Calculated properties

At the r2SCAN+rVV10 on rescaled rev-vdW-DF2 geometries level, the I_Mo defect 0.6 Å beneath the Si-terminated (110) surface of Mo3Si (relaxed I position: off-site) (remark: the same calculation in rev-vdW-DF2 missed its lab check on pure metals; metastable, as the impurity lies lower away from the site) shows a ΔE for host + HI(g) → host with I replacing one Mo + ½ H2(g) + Mo(s) of 1.04 eV and a solute segregation energy (zero at the corresponding site 4.1 Å deep, negative where this site is more stable) of -4.57 eV.

According to LC-ωPBE, a near-interface Si dangling bond with three O neighbours in SiO2 on the polar 4H-SiC surfaces (4.6 Å into the amorphous SiO2 from interface 1, the Si face, (0001), of 4H-SiC against SiO2, total charge 0, reaction: Si• + H2O → Si-OH + H) (remark: one path at one site in one model; a higher saddle may be missing; not checked against measurements) has an energy at the top of the minimum-energy path relative to the unreacted neutral dangling bond and isolated H2O of 1.07 eV.

According to r2SCAN+rVV10, polar orthorhombic Hf0.5Zr0.5O2 (space group 29) with cation-site Sb at 12.5% and compensating O vacancies on 3.12% of the O sublattice (zero stress, single Hf14Zr14Sb4O62 SQS, homogeneous polarization switching via the tetragonal phase) (remark: not checked against measurements) has a ferroelectric switching energy barrier of 49.5 meV per formula unit, a total energy change on polarization reversal with the dopant configuration frozen of 27.2 meV per formula unit and a c-axis spontaneous polarization, half the polarization change on switching of 37.2 μC/cm2.

According to RPBE on rescaled r2SCAN geometries, a free-standing (0001) nanofilm (thickness 1.07 nm) of Ru [P63/mmc, no. 194] (conduction along [11-20] at 300 K, 5 atomic planes thick) (remark: not checked against measurements) has a Sharvin conductance per width G_Sh/W at a Fermi-level offset of -0.2 eV of 21.8 G₀/nm, a Sharvin conductance per width G_Sh/W at a Fermi-level offset of -0.1 eV of 23.3 G₀/nm, a Sharvin conductance per width G_Sh/W at a Fermi-level offset of +0.1 eV of 25.2 G₀/nm and a Sharvin conductance per width G_Sh/W at a Fermi-level offset of +0.2 eV of 25.0 G₀/nm.

At the scalar-relativistic LDA level, an isolated V⁰–Y⁰ atom pair (lowest electronic state obtained, classical binary collision, repulsive part of the potential only, energy in the centre-of-mass frame) (remark: not checked against measurements) shows a σ_MT(E = 100 eV) of 3.81 Å², a σ_MT(E = 300 eV) of 2.41 Å², a σ_MT(E = 1000 eV) of 1.30 Å² and a σ_MT(E = 3000 eV) of 0.647 Å².

At the harmonic transition-state theory on r2SCAN+rVV10//rev-vdW-DF2 level, the decomposition of surface-bound CHNCH to surface-bound CHNC and hydrogen adatom on Ir(111) (remark: the same calculation in rev-vdW-DF2 missed its lab check on barriers) shows a decadic logarithm of the forward rate coefficient in s⁻¹ at 200 °C of 7.9, a decadic logarithm of the forward rate coefficient in s⁻¹ at 300 °C of 8.8, a decadic logarithm of the forward rate coefficient in s⁻¹ at 400 °C of 9.5 and a log₁₀(k_−1/s⁻¹), reverse step, per site with θ = 1 for each reacting adsorbate, T = 300 °C of 7.2.

At the DLPNO-CCSD(T)/CBS//B3LYP-D4 plus ωB97M-V/SMD solvation level, the reaction of HF with GeCl(OH)3 in water to give HCl and GeF(OH)3 (un-ionized molecules at 1 M in pure water, without explicit solvation) (remark: checked against only a few measurements; the continuum hydrates HF too weakly) shows a Gibbs free energy change for the reaction at 25 °C of 6.5 kJ/mol.

According to PBEsol, the tetragonal (P42/nmc) phase of ZrO2 doped with Ba on 3.12% of cation sites, with 1.56% of the O sites vacant for charge compensation (lattice-matched to the polar phase's (001) plane under 0% biaxial strain, own minimum-energy orientation, cation disorder from a single Zr31BaO63 SQS) (remark: not checked against measurements; the tetragonal cell has distorted in this method) has a shortest pseudocubic lattice parameter of 5.052 angstrom, a median of the three pseudocubic lattice parameters of 5.112 angstrom and a long-axis lattice parameter of the pseudocubic cell of 5.276 angstrom.

At the RPBE//r2SCAN+rVV10 level, the etch step (*O)3SiH + HCl(g) → (*O)2SiHCl + *OH (HCl breaking the Si-O back bond) on α-cristobalite SiO2(101) with 4.9 single silanols per nm² (1.63 nm² cell) (remark: not checked against measurements) shows an E_ads of the reactant (negative if bound) of -0.17 eV, a reaction energy ΔE_r (product relative to isolated reactants) of 1.17 eV and a ΔE_r for the best of the sites examined (separated reactants to product) of 0.50 eV.

According to HSE06 on r2SCAN geometries, an O atom (bonded to 4 In; 3.77 Å from the defect) at an O vacancy holding two H (charge +2; as one H on metal and a hydroxyl; the missing O was bonded to 4 In; nearest metals In at 1.9 Å, In at 2.2 Å, In at 2.3 Å, In at 2.5 Å and In at 3.7 Å) in In2O3 with an amorphous structure (remark: such values missed their lab check; a learned potential made the glass) has a ¹⁷O QCC (C_Q) of -3.14 MHz.

At the r2SCAN+rVV10 level, wurtzite-structure AlN with 20.8% of its cation sites occupied by Sc (fully relaxed, one Al38Sc10N48 SQS, uniform switching through the layered hexagonal (P6_3/mmc) structure) shows a volume per cation site (TS) of 21.08 Å^3, a lattice parameter ratio c/a of the transition-state structure of 1.294 and a calculated E_gap (at the transition state) of 2.55 eV.

At the r2SCAN level, V_O near the a-HfO2/a-Al2O3 interface (within a-Al2O3, 3.1 Å beyond interface 2, first shell of 3 Al) (remark: one site in one model; a metastable level in HSE06; the defect moves or rebonds away from this site; not converged with the cell's size; a lower structure may be missing; the same calculation in HSE06 missed its lab check) shows a +2/+1 trap level above the valence band edge of amorphous HfO2 of 3.46 eV.

According to LAK on r2SCAN geometries, an O atom (bonded to 2 Ga and 1 Zn; to 2 Ga and 2 Zn without the defect; 2.29 Å from the defect) at an O vacancy (charge +2; the missing O was bonded to 1 In, 2 Ga and 1 Zn; nearest metals Ga at 2.1 Å, In at 2.2 Å, Ga at 2.3 Å, Zn at 2.4 Å and Ga at 3.6 Å) in a-InGaZnO4 (cooling rate 270 K/ps) (remark: such values missed their lab check; a learned potential made the glass) has a ¹⁷O QCC (C_Q) of 5.95 MHz.

According to ωB97M-V//ωB97X-D3(BJ), the gas-phase DEA reaction SiI3 + e⁻ → SiI2⁻ + I (remark: not checked against measurements) has a reaction threshold energy from thermochemistry at 0 K of -0.33 eV.

According to transition-state theory on optB88-vdW//r2SCAN+rVV10 (no better than guessing on published processes), the initial uptake of bis(cyclopentadienyl)ruthenium with no inhibitor on pristine Ru(0001) compared to a-SiO2 with a surface OH density of 4.1 per nm² (precursor gas at 10 Pa) (remark: r2SCAN+rVV10 missed its lab check on sticking probabilities; first steps on ideal surfaces, not a film's selectivity; one patch of a glass that a learned potential made; the slab has a lower form; this approach missed its lab check on selectivity; uptake on Ru(0001) may be too high) has a lg of the substrate-to-substrate uptake rate ratio, Ru(0001) divided by SiO2, T = 150 °C of 14.4, a lg of the substrate-to-substrate uptake rate ratio, Ru(0001) divided by SiO2, T = 250 °C of 11.6 and a lg of the substrate-to-substrate uptake rate ratio, Ru(0001) divided by SiO2, T = 350 °C of 9.7.

According to HSE06 ΔSCF on r2SCAN+rVV10 geometries, an O atom (in ClMoO2; bonded to Mo; accepting an H bond from O; one of 2 alike) of the adsorbed product of the step O-H* + MoO2Cl2 → O-MoO2Cl* + HCl on Si0.5Ge0.5(100) with every Si–Ge dimer saturated by OH (on Si) and H (on Ge), adjacent dimers in a row oppositely oriented (surface coverage 0.82 nm⁻²) (remark: its lab check passed, but had no case like this; one random arrangement of the alloy; the product may have lower forms; less sure, as electrons probably drifted into a level that the hole pulls down) has an O 1s binding energy (referenced to the vacuum level of the adsorbate-free surface, calibrated to one measured line) of 535.66 eV.

At the ωB97M-V//PBE0-D3(BJ) level, the gas-phase reaction Al(CH3)2Cl → Al(CH3)2 + Cl (remark: not checked against measurements) shows a heat of reaction, ΔH, at 298 K of 522.1 kJ/mol.

At the HSE06 level, a vacancy of Hf next to a vacancy of O in HfSiO4 [I41/amd] (in its lowest form at each charge) (remark: the supercell may bias an open shell's anisotropy; not checked against measurements) shows a (-2/-3) charge transition level above the VBM at -1.5% hydrostatic volume change of 4.775 eV, a (-2/-3) charge transition level above the VBM at +1.5% hydrostatic volume change of 4.815 eV, a defect level E(-2/-3) − E_v, (001) biaxial strain of -2% of 4.788 eV, a defect level E(-2/-3) − E_v, (001) biaxial strain of +2% of 4.792 eV, a (-2/-3) charge transition level above the VBM at -1% strain under uniaxial stress along [100], most favorable defect orientation of 4.816 eV and a (-2/-3) charge transition level above the VBM at +1% strain under uniaxial stress along [100], most favorable defect orientation of 4.819 eV.

At the LAK on r2SCAN geometries level, a Zn atom (neighbours O at 1.87, 1.94, 1.96 and 2.37 Å; nearest metal Zn at 2.79 Å; 2.82 Å from the defect) at interstitial H (charge +1; as a hydroxyl; nearest metals Zn at 2.4 Å, Zn at 2.4 Å, In at 2.6 Å, Zn at 2.8 Å and Zn at 2.9 Å) in amorphous indium gallium zinc oxide with an atomic ratio of In:Ga:Zn = 3:1:1 (remark: such values missed their lab check; a learned potential made the glass) shows a ⁶⁷Zn quadrupole coupling constant (C_Q) of 42.9 MHz and a η_Q of 0.36.

At the r2SCAN level, a complex of a substitutional As atom and a Si interstitial in diamond cubic Si (charge +1, C1 but nearly Cs symmetry, atom: the defect's Si, with 6 Si and 1 As as neighbours) (remark: the structure may be metastable in r2SCAN; further local modes may be missing) shows an Einstein frequency along the stiffest axis (all other atoms fixed) of 345 cm^-1, an Einstein wavenumber along the intermediate principal axis (all other atoms fixed) of 235 cm^-1, an Einstein wavenumber along the softest principal axis (all other atoms fixed) of 211 cm^-1 and a highest single-atom vibrational wavenumber in a 64-site cell with one k-point and all other atoms frozen of 362 cm^-1.

At the r2SCAN+rVV10 level, CO2 adsorbed on the bare (111) facet of Rh (adsorbed as the whole molecule, 1.01 per square nanometre) shows an energy cost of deforming the surface to its adsorbed geometry of 0.11 eV, an adsorbate deformation energy of 1.90 eV, an interaction energy between the deformed adsorbate and the deformed surface of -2.34 eV, a nonlocal dispersion component of E_ads of -0.24 eV, a ZPE change on adsorption of -0.01 eV and an ω_max of the adsorbate (harmonic) of 1746 cm^-1.

According to DLPNO-CCSD(T)/CBS//B3LYP-D4 plus ωB97M-V/SMD solvation, the H2O2-induced oxidation in water of the Ge–Si linkage in a Ge(SiH3)(OH)2–SiH3 cluster representing SiGe (1 further explicit water, etchant at 1 mol/L, multistep oxidation) (remark: this method missed its lab check; the change with temperature is unreliable; ωB97M-V's barriers for Ge and SiGe are far above those from measured etch rates) has a log10 of the pseudo-first-order Eyring rate constant per bond in s⁻¹ at 80 °C and 1 mol/L etchant of -4.4.

At the PBEsol level, Mn at the Σ5 (310)[001] symmetric tilt grain boundary in bcc Mo (one solute atom per 0.78 nm²) (remark: the same calculation in r2SCAN missed its lab check) shows a segregation energy at the most stable site, relative to a substitutional site in bulk Mo (negative = favorable segregation) of -0.32 eV.

According to PBE0-D3(BJ)/SMD//B3LYP-D4, the aqueous cleavage of the Si-C bond of SiF-CH2 at a corner of the cage Si4(CH2)6, whose other corners bear H (a cluster model of SiC) by HF (plus 3 explicit H2O, etchant conc. 1 M, proceeding associatively) (remark: this method missed its lab check; the change with temperature is unreliable) has a log10 of the pseudo-first-order Eyring rate constant per bond in s⁻¹ at 80 °C and 1 mol/L etchant of -14.4.